First-principles data

Formula, Symmetry, Case, Theory, Remark, Result
ZrWMo2O8, "Cmc21, #36", -, "Meep, on r2SCAN with the gap of HSE06", -, efficiency of a flat lens's zone at 633 nm 80 %
Ga2BP3N8, "R3, #146", -, first-order quasi-harmonic phonons in HSE06 (with r2SCAN's k-mesh correction), -, "volume at 300 K with vibrations by HSE06 10.06 Å³ per atom; share of the positive part of the expansion at 300 K that modes with a negative Grüneisen parameter cancel, by HSE06 3 %; thermal expansion along a at 300 K by HSE06 1.5 10⁻⁶/K; thermal expansion along b at 300 K by HSE06 1.5 10⁻⁶/K; thermal expansion along c at 300 K by HSE06 2.6 10⁻⁶/K; lowest thermal expansion in any direction at 300 K by HSE06 1.5 10⁻⁶/K"
Li2Ni19Si6O32, "C2/m, #12", (2 0 -3) face, r2SCAN, may be polar, surface energy 1.60 J/m²
Ag3Sn2Ge3P6, "I-43m, #217", -, r2SCAN+rVV10, -, shear modulus 38 GPa; Young's modulus 97 GPa
CsNa2Be6(BO3)5, "C2, #5", -, r2SCAN, -, static permittivity 6.0
PdF2-type magnesium fluoride, -, (1 1 1) face, r2SCAN, -, ionization potential 9.41 eV
Ca2LuS3, "P-3m1, #164", -, r2SCAN, -, least plasma energy over polarisations 1.82 eV; ratio of the second-greatest to the greatest of the three principal plasma energies 1; share of sunlight that a flat surface absorbs 56 %; transmittance of daylight through a film 10 nm thick 93 %; plasmonic quality −ε1/ε2 at 633 nm 0.30; reflectance at 633 nm 22 %
rock-salt CaTe, Fm-3m, -, evGW0 from r2SCAN, -, least direct gap by evGW0 4.67 eV
LuHgF5, "C2/c, #15", -, PBE0, -, "electronic permittivity 2.20; lowest optical vibration at Γ 38 cm⁻¹; highest vibration at Γ, with the longitudinal shift 586 cm⁻¹"
NaGdTi2O6, "Cmc21, #36", -, "a learned potential, harmonic, on a structure that the potential relaxed and DFT didn't", -, "lowest optical phonon at Γ (negative if imaginary) by a learned potential -157 cm⁻¹; highest phonon at Γ without the LO shift by a learned potential 852 cm⁻¹; lowest phonon among the waves that double the cell (negative if imaginary) by a learned potential -125 cm⁻¹; most imaginary phonon (negative, or 0 if there is none) by a learned potential -157 cm⁻¹; top of the phonon spectrum by a learned potential 852 cm⁻¹"
SrPb4Se5, "I4/m, #87", -, r2SCAN+rVV10, -, volume 29.3 Å³ per atom
chalcopyrite MgSnSb2, -, "temperature: 900, bands: hse06, carriers: electrons, doping: 19", r2SCAN's bands fitted to HSE06's (with spin-orbit coupling), -, "band gap of the bands used, in HSE06 with spin-orbit coupling 0.81 eV"